{"compound": "orthorhombic ZrMoGeSi3", "space_group": "Amm2, orthorhombic", "method": "SCAN", "calculated energy band gap [eV]": 0.0}
{"compound": "BiSbI6", "system": "two-dimensional structure, strained +1.6% along both in-plane axes", "method": "HSE", "valence band maximum below the vacuum level [eV]": 6.7}
{"compound": "Li2NbSe2", "space_group": "P-4m2", "system": "+2.4% biaxial strain in the (001) plane, other dimensions held", "method": "MACE-MPA-0 (machine-learned potential)", "remark": "doubtful: it relaxed to a cell whose proportions differ from the given one's by over 8%", "strain-induced change in total energy [meV atom⁻¹]": 5.353, "mean in-plane normal stress in the tension-positive convention [GPa]": 1.647}
{"compound": "hexagonal In3PAs2", "space_group": "P6_3mc, hexagonal", "method": "GGA-PBEsol", "mean atomic volume [A^3/atom]": 27}